Al2Ga2N3P (#8)
functional: optB88-vdW
remark: doubtful: it includes the strain energy of another functional's geometry
formation energy: -0.8 eV/atom

S2Se2Te2Zr3 (#156), P3m1 order with 33% unlike pairs
functional: r2SCAN+D3(BJ)
density of states within about 0.4 eV of the Fermi level: 0.238 states/eV per atom

Co8Nb (#139)
functional: SevenNet-0 (machine-learned potential)
bulk modulus: 174 GPa

CoGe2HfNb (#12), -1% biaxial strain in the (001) plane
functional: MACE-MPA-0 (machine-learned potential)
energy relative to the unstrained cell: 2.650 meV/atom
mean in-plane stress, positive in tension: -2.683 GPa

Ag2Sn3Sr (#191), on the lattice of SrAg2Al3
functional: r2SCAN
density of states within about 0.2 eV of the Fermi level: 0.303 states/eV per atom

Al2Fe3Ti (#123), -3.6% biaxial strain in the (001) plane, other dimensions held
functional: PET-OMat-S (machine-learned potential)
energy relative to the unstrained cell: 40.10 meV/atom
mean in-plane stress, positive in tension: -16.03 GPa

Hf3Pb (#63), on the lattice of Hf3Sn
functional: r2SCAN
mean distance to the nearest neighbour: 3.032 Å
mean distance from the Pb site to its 12 nearest neighbours: 3.122 Å

Ti3Cu5 (P4/mmm)
functional: r2SCAN
density of states within about 0.2 eV of the Fermi level: 0.451 states/eV per atom
spin polarisation near the Fermi level: -8.63 %
largest spin moment on one atom: 0.407 μB

BN (F-43m)
functional: r2SCAN
median energy of the optical transitions: 13.06 eV

CsCuAs (C2/m)
functional: PBEsol
remark: without LO-TO splitting
highest zone-center phonon frequency: 309 cm-1

AlRe5 (#65)
functional: PBEsol
formation energy: 0.1 eV/atom

ZrMoWO8 (Cm), +0.75% uniaxial strain along [010]
functional: GW (G0W0@HSE06)
calculated band gap: 5.0 eV